First-principles data

With DFT-HSE06, we obtain for W substituting for Cu in L12 AuCu3 (Pm-3m) (1 in 24) a ΔE_sub of 3.00 eV.
With rev-vdW-DF2, we obtain for a Cu(Zn) center in PbSn2ZnS4 (P1, no. 1) (site fraction 1/4) (remark: doubtful: it includes the strain energy of another functional's geometry) a ΔE_sub of 1.39 eV.